TlAl15As16S48 (space group Cm) was studied in optB86b-vdW, where its volume equals 21.7 Å3/atom. Within DFT-r2SCAN, Sc<sub>5</sub>HfN<sub>4</sub> (space group #12) is found to have a surface energy of the most stable facet and termination of 1.21 J/m² and a work function Φ for the most stable facet and termination of 2.59 eV. Within r2SCAN+U+rVV10, CuMnCl<sub>3</sub> (space group #148) is found to have a net spin moment of 0.00 μB per atom. Within DFT-r2SCAN, ScMn2Pt9 (space group P4/mmm) is found to have an incompressibility of 224 GPa.